Simulation summary

Calculations on aluminium monoxycarbide (Al2CO) in I-42d with HSE06+D3 yield a calculated band gap of 2.80 eV.

With r²SCAN, we obtain for Pd9P in P-62m a net moment of 0.00 μB/atom.

With r2SCAN+D4, we obtain for TiTeS in P3m1 a volume of 24.2 Å³/atom.

Calculations on Ru2BaGe2 in Fddd with GGA-PBE yield an energy of formation of -0.46 eV/atom.

With r2SCAN+rVV10, we obtain for stannic fluoride (SnF4) in Fdd2 an energy of formation of -2.63 eV/atom. Measurements on SnF4 (I4/mmm) find a formation enthalpy of -1188 kJ/mol (298.15 K).

Calculations on SnIn3Br5 in P-1 with r2SCAN+rVV10 yield a net moment of 0.00 μB/atom.

Calculations on the ZnPd2Ba2(31-1) surface in C2/c with r²SCAN yield a work function of 2.42 eV.

With G₀W₀@r2SCAN, we obtain for trisodium orthonitrate (Na3NO4) in R3c (start: r²SCAN) a least direct gap by G0W0 from r2SCAN of 7.61 eV and an excess of the least direct gap over the band gap by G0W0 from r2SCAN of 0.00 eV.

Calculations on the InHgAsTe(01-18) surface in R3m with GGA-PBE yield a surface energy of 0.24 J/m2.

With r2SCAN+rVV10, we obtain for Li2GeMoO6 in R3 a net moment of 0.00 μB/atom.

With r²SCAN, we obtain for rubidium metazirconate (Rb2ZrO3) in Pnma a density of 4.39 g/cm³, an energy above competing phases of -48 meV/atom and a cohesive energy of 5.28 eV/atom.

With r2SCAN with spin-orbit coupling, we obtain for Ga2UO6 in P-31m a spin splitting at the valence edge in r2SCAN of 0.000 meV, a Rashba coefficient of the valence edge in r2SCAN of 0.00 eV Å, a spin splitting at the conduction edge in r2SCAN of 0.000 meV, a Rashba coefficient of the conduction edge in r2SCAN of 0.00 eV Å and a valley splitting of the valence edge in r2SCAN of 0.000 meV.

Calculations on ScAgS2 in Cm with r²SCAN yield a volume of 19.6 Å³/atom.

Calculations on Ba3WN4 in Pbca with r²SCAN yield an energy of formation of -1.14 eV/atom.

With r²SCAN, we obtain for CdCuTi2 in P4/nmm an energy of formation of -0.10 eV/atom.

Calculations on the Ge3WN6(0001) surface in P-31m with r2SCAN+rVV10 yield a surface energy of 0.24 J/m2.